First-principles data

TiHfTaSe$_{6}$ (space group P1), neutral V$_{Ta}$, 36-atom cell, from the pure elements by r2SCAN+D3(BJ)-ATM (remark: doubtful: it includes the strain energy of another functional's geometry) → ΔE$_{f}$ 3.51 eV
ordered InTe$_{0.5}$Se$_{0.375}$S$_{0.125}$ (space group P3m1), neutral Se$_{Te}$ (site 4 of 4), 48-atom cell, from the pure elements by PBEsol+D3(BJ) (remark: doubtful: it includes the strain energy of another functional's geometry) → ΔE$_{f}$ -0.30 eV
Cs$_{2}$NaTlF$_{6}$ (space group Fm-3m), neutral V$_{Na}$, 40-atom cell, from the pure elements by PBEsol+D3(BJ) (remark: doubtful: it includes the strain energy of another functional's geometry) → ΔE$_{f}$ 6.88 eV
MnPt$_{9}$Sn$_{2}$ (space group P4/mmm), neutral V$_{Sn}$, 24-atom cell, from the pure elements by PET-OMat-S (machine-learned potential) → ΔE$_{f}$ 2.38 eV
Mg$_{2}$FeTaO$_{6}$ (space group R3), neutral V$_{O}$ (site 1 of 2), 40-atom cell, from the pure elements by hybrid DFT (HSE06) (remark: not the ground state; doubtful: it includes the strain energy of another functional's geometry) → ΔE$_{f}$ 5.44 eV
Fr$_{2}$HCl (space group R-3m), neutral V$_{Cl}$, 28-atom cell, from the pure elements by r2SCAN+D3(BJ)-ATM (remark: doubtful: it includes the strain energy of another functional's geometry) → ΔE$_{f}$ 4.69 eV
ordered Cd$_{2}$Sn$_{2.5}$Ge$_{0.5}$O$_{8}$ (space group P-1), neutral V$_{O}$ (site 8 of 8), 26-atom cell, from the pure elements by DFT (r2SCAN) → ΔE$_{f}$ 3.11 eV
Sc$_{4}$Zn$_{3}$Al (space group R-3m), neutral Sc$_{Zn}$ (site 1 of 2), 32-atom cell, from the pure elements by hybrid DFT (HSE06) (remark: doubtful: it includes the strain energy of another functional's geometry) → ΔE$_{f}$ 2.04 eV
PbCdSn2Se4 (space group Pm), neutral Sn interstitial, 32-atom cell, from the pure elements by MACE-MPA-0 (machine-learned potential) (remark: doubtful: it includes the strain energy of another functional's geometry) → ΔE$_{f}$ 2.02 eV
Ge9Si5 (space group Cm), neutral Si vacancy (site 4 of 5), 42-atom cell, Si-rich by DFT (LDA) (remark: doubtful: it includes the strain energy of another functional's geometry) → ΔE$_{f}$ 3.22 eV
Hf3ZrS5Se3 (space group P3m1), neutral S-on-Se antisite (site 3 of 3), 36-atom cell, from the pure elements by r2SCAN+D3(BJ)-ATM (remark: doubtful: it includes the strain energy of another functional's geometry) → ΔE$_{f}$ -0.50 eV
Y3PtAuAgIn3 (space group P3), neutral Pt interstitial, 27-atom cell, from the pure elements by r2SCAN+D3(BJ)-ATM → ΔE$_{f}$ 1.03 eV